Q: What does HSE06@PBE give for cubic BaSnO3?
A: The calculated E_g is 2.0 eV.
Experimentally, it has a band gap of 3.1 eV (perovskite).

Q: What does PBE0@PBE give for rhombohedral Li1 Na1 Nb1 O6 Ta1 (R3)?
A: The calculated direct gap E_g,dir is 5.823 eV.

Q: What does GGA-PBE give for rhombohedral Al1 Ga1 O3 (R3c) (+0.8% equibiaxial strain in (0001))?
A: The volume per atom is 9 Å^3/atom.

Task: estimate the DFT-LDA result for orthorhombic O4 Si1 Zr1 (Amm2).
Answer: electron effective mass m* 0.67 mₑ

Q: What does DFT-LDA give for a sheet of CrI3?
A: The EA is 4.6 eV.

Task: estimate the GGA-PBEsol result for a sheet of InTe.
Answer: in-plane ⟨Y_2D⟩ 42.77 N/m

Task: estimate the GGA-PBEsol result for orthorhombic Mn1 Mo1 Ni2 (Pmmm) (remark: not the ground state).
Answer: total magnetic moment per atom 0.0 μ_B/atom

Q: What does PBEsol0 give for hexagonal Cu1 Li1 Na2 Se2 (P-6m2)?
A: The calculated E_g is 2.2 eV.